Calculated properties

With PBEsol ΔSCF on r2SCAN+rVV10 geometries, we obtain for a Si atom (in C3H9Si; bonded to 3 C, and to O of the surface) of reacted SiMe3F (split into C3H9Si (on O) and F (on Zr)) on clean monoclinic ZrO2(-111) slab (adsorbate coverage of 0.75 per nm²) (remark: its lab check passed, but had no case like this; other products may be lower) an EB(Si 2p3/2) (adsorbate-free surface E_vac = 0, calibrated to one experimental line) of 105.89 eV.
Calculations on a surface Si atom (bonded to Si and 2 Ge, and to C of the adsorbate; 1.5 Å below the adsorbate-free surface's top heavy atom) beside reacted AlEt3 (split into C4H11AlO (with OH from the slab, with no bond to the surface) and C2H5 (on Si)) on Si0.5Ge0.5(100), with OH on each dimer's Si and H on its Ge, on alternate sides of the row (coverage 0.82 per nm²) with HSE06 ΔSCF on r2SCAN+rVV10 geometries (remark: its lab check passed, but had no case like this; one random arrangement of the alloy; other products may be lower) yield an EB(Si 2p3/2) (adsorbate-free surface E_vac = 0, calibrated to one experimental line) of 103.99 eV and a Si 2p3/2 core-level shift with respect to the substrate line of 0.26 eV.
With HSE06 ΔSCF on r2SCAN+rVV10 geometries, we obtain for a Si atom (in C2H7O3Si; bonded to 3 O, and to O of the surface) of the adsorbed product of the step O-Si(OMe)3* + H2O → O-Si(OH)(OMe)2* + MeOH (earlier: Si(OMe)4 binds at O-H and loses OMe as MeOH) on amorphous SiO2 with a surface OH density of 4.1 nm⁻² (adsorbate coverage of 0.69 per nm²) (remark: its lab check passed, but had no case like this; one small patch, and a learned potential made the glass; the surface is metastable, as it has a lower form; the product may have lower forms) an EB(Si 2p3/2) (adsorbate-free surface E_vac = 0, calibrated to one experimental line) of 108.24 eV and a Si 2p3/2 core-level shift with respect to the substrate line of -0.68 eV.
With PBEsol ΔSCF on r2SCAN+rVV10 geometries, we obtain for a Si atom (in SiH3; bonded to 3 H, and to Ge of the surface) of the adsorbed product of the step Ge-H* + SiH3(NiPr2) → Ge-SiH3* + HNiPr2 on H-terminated Ge(100)-(2×1) (one H per dimer atom) (adsorbate coverage of 0.78 per nm²) (remark: its lab check passed, but had no case like this; the product may have lower forms) an EB(Si 2p3/2) (adsorbate-free surface E_vac = 0, calibrated to one experimental line) of 104.72 eV.
Calculations on a surface Si atom (bonded to 3 Co and 3 Si, and to Cl and Mo of the adsorbate; 0.1 Å below the adsorbate-free surface's top heavy atom) beside intact adsorbed MoOCl4 on Si-terminated bare CoSi2(111) surface (outermost trilayer Si-Co-Si) (adsorbate coverage of 0.91 per nm²) with RPBE ΔSCF on r2SCAN+rVV10 geometries (remark: its lab check passed, but had no case like this; partly dissociated, with a bond stretched by over 18%; at best metastable, as a reacted form is lower) yield a BE(Si 2p3/2) relative to the Fermi edge with single-line experimental calibration of 99.41 eV and a Si 2p3/2 core-level shift with respect to the substrate line of -0.09 eV.
With HSE06 ΔSCF on r2SCAN+rVV10 geometries, we obtain for a Si atom (bonded to 2 C and 2 Cl, and to O of the surface) of intact adsorbed SiMe2Cl2 on amorphous HfO2 with 6.7 OH per nm² (coverage 0.84 per nm²) (remark: its lab check passed, but had no case like this; one small patch, and a learned potential made the glass; at best metastable, as a reacted form is lower; a bond of the surface opens) an EB(Si 2p3/2) (adsorbate-free surface E_vac = 0, calibrated to one experimental line) of 106.48 eV.
With r2SCAN ΔSCF on r2SCAN+rVV10 geometries, we obtain for a Si atom (in a molecule with no bond to the surface; bonded to 2 H and 2 N) of intact adsorbed SiH2(NHtBu)2 on hydroxylated α-Al2O3(0001) surface with 15.3 bridging OH groups per nm² (adsorbate coverage of 0.73 per nm²) (remark: its lab check passed, but had no case like this) an EB(Si 2p3/2) (adsorbate-free surface E_vac = 0, calibrated to one experimental line) of 105.53 eV.
Calculations on a Si atom (in Cl5Si2; bonded to 3 Cl and Si) of the adsorbed product of the step O-H* + Si2Cl6 → O-Si(SiCl3)Cl2* + HCl (SiCl3 = trichlorosilyl) on (10-10) surface of AlN with one OH group bound to each outermost aluminum atom and one hydrogen atom to each outermost nitrogen atom (adsorbate coverage of 1.08 per nm²) with PBEsol ΔSCF on r2SCAN+rVV10 geometries (remark: its lab check passed, but had no case like this; the surface is metastable, as it has a lower form; the product may have lower forms) yield an EB(Si 2p3/2) (adsorbate-free surface E_vac = 0, calibrated to one experimental line) of 107.58 eV.
Calculations on a surface Si atom (bonded to Si and 3 Ti, and to N of the adsorbate; 0.1 Å above the adsorbate-free surface's top heavy atom) beside intact adsorbed SiH2(NHtBu)2 on clean C54-TiSi2(001) (adsorbate coverage of 0.64 per nm²) with r2SCAN ΔSCF on r2SCAN+rVV10 geometries (remark: its lab check passed, but had no case like this; the thin slab distorts; the surface is metastable, as it has a lower form; at best metastable, as a reacted form is lower) yield a BE(Si 2p3/2) relative to the Fermi edge with single-line experimental calibration of 99.53 eV, a Si 2p3/2 core-level shift with respect to the substrate line of 0.56 eV, an initial-state contribution to the Si 2p3/2 core-level shift relative to the substrate peak of 0.57 eV and a Si 2p3/2 core-level shift from the substrate line (final-state part only) of -0.01 eV.
Calculations on a surface Si atom (bonded to H and 2 Si, and to O of the adsorbate; 1.6 Å below the adsorbate-free surface's top heavy atom) beside reacted N2O (split into N2 (with no bond to the surface) and O (on Si)) on dimerized Si(100) (2×1) fully covered by NH2/H pairs, one per dimer, with the NH2 groups in line along one side of the row (adsorbate coverage of 0.85 per nm²) with r2SCAN ΔSCF on r2SCAN+rVV10 geometries (remark: other products may be lower) yield an EB(Si 2p3/2) (adsorbate-free surface E_vac = 0, calibrated to one experimental line) of 104.54 eV, a Si 2p3/2 core-level shift with respect to the substrate line of 1.29 eV, an initial-state contribution to the Si 2p3/2 core-level shift relative to the substrate peak of 0.64 eV and a Si 2p3/2 core-level shift from the substrate line (final-state part only) of 0.65 eV.
With r2SCAN ΔSCF on r2SCAN+rVV10 geometries, we obtain for a Si atom (in C5H16NSi2; bonded to N and 2 C, and to N of the surface) of reacted SiMe3(NHSiMe3) (split into C5H16NSi2 (on N and Si) and CH3 (on Si)) on bare (0001) face of beta-Si3N4 (adsorbate coverage of 0.67 per nm²) (remark: its lab check passed, but had no case like this; the surface is metastable, as it has a lower form; other products may be lower) an EB(Si 2p3/2) (adsorbate-free surface E_vac = 0, calibrated to one experimental line) of 107.07 eV, a Si 2p3/2 core-level shift with respect to the substrate line of 0.26 eV, an initial-state contribution to the Si 2p3/2 core-level shift relative to the substrate peak of 0.06 eV and a Si 2p3/2 core-level shift from the substrate line (final-state part only) of 0.20 eV.
With HSE06 ΔSCF on r2SCAN+rVV10 geometries, we obtain for a Si atom (in Cl5Si2; bonded to 3 Cl and Si) of the adsorbed product of the step S-H* + Si2Cl6 → S-Si(SiCl3)Cl2* + HCl (SiCl3 = trichlorosilyl) on zinc-blende ZnS(110) surface with one H2S for every top-layer Zn, a third of them dissociated into SH and H (adsorbate coverage of 0.82 per nm²) (remark: its lab check passed, but had no case like this; the surface is metastable, as it has a lower form; the product may have lower forms) an EB(Si 2p3/2) (adsorbate-free surface E_vac = 0, calibrated to one experimental line) of 107.86 eV.
With r2SCAN ΔSCF on r2SCAN+rVV10 geometries, we obtain for a Si atom (in H2ISi; bonded to 2 H and I, and to O of the surface) of reacted SiH2I2 (split into H2ISi (on O) and I (on Ti)) on hydroxylated anatase TiO2(001) surface (4.7 terminal OH/nm²) (adsorbate coverage of 0.78 per nm²) (remark: its lab check passed, but had no case like this; the real surface's full reconstruction is left out; other products may be lower) an EB(Si 2p3/2) (adsorbate-free surface E_vac = 0, calibrated to one experimental line) of 106.74 eV.
Calculations on a Si atom (in Cl3Si; bonded to 3 Cl, and to 3 Co of the surface) of the adsorbed product of the step SiCl4 → SiCl3* + Cl* on clean Co(0001) (adsorbate coverage of 1.19 per nm²) with RPBE ΔSCF on r2SCAN+rVV10 geometries (remark: its lab check passed, but had no case like this; the product may have lower forms) yield a BE(Si 2p3/2) relative to the Fermi edge with single-line experimental calibration of 101.27 eV.
With PBEsol ΔSCF on r2SCAN+rVV10 geometries, we obtain for a Si atom (in SiH3; bonded to 3 H, and to 3 Ti of the surface) of the adsorbed product of the step SiH4 → SiH3* + H* on clean Ti(0001) (adsorbate coverage of 0.84 per nm²) (remark: its lab check passed, but had no case like this; the product may have lower forms) a BE(Si 2p3/2) relative to the Fermi edge with single-line experimental calibration of 99.50 eV.